compound, space group, system, functional, ΔE_sub [eV]
CaCu2Ga3, No. 191, "Cu-site Pt, 1 in 12", DFT (PBEsol), -1.16